compound	system	functional	remark	segregation energy from its most stable site in bulk Cu (negative if bound) (most stable site) [eV]
Ta at the Σ5 (310)[001] symmetric tilt grain boundary in fcc Cu	1.24 solute atoms per nm²	RPBE	the same calculation in r2SCAN missed its lab check	-0.82